{"formula": "ThSi2-type YSi2", "sg": "I41/amd", "case": "+1.2% biaxial strain in the (001) plane", "experiment": "unstrained YSi2 (alpha-ThSi2 type, I41/amd): a = 4.04, c = 13.42 Å; unstrained YSi2 (tetragonal, I41/amd): density 4.39 g/cm³ (theoretical density)", "xc": "r2SCAN meta-GGA", "cell parameter a [Å]": 4.025, "c [Å]": 14.29, "volumetric mass density [g cm⁻³]": 4.163, "average nearest-neighbor distance [Å]": 2.590, "minimum first-shell coordination distance d_min of Si [Å]": 2.343, "first-shell Si bond distance (max.) [Å]": 2.371}
{"formula": "orthorhombic NbW2Pt2Al4", "sg": "C222", "case": "pressurized to 2 GPa", "xc": "r2SCAN meta-GGA", "cell parameter a [Å]": 4.749, "b-axis lattice constant [Å]": 8.461, "c [Å]": 6.887, "volumetric mass density [g cm⁻³]": 11.51, "average nearest-neighbor distance [Å]": 2.630, "minimum first-shell coordination distance d_min of Al [Å]": 2.591}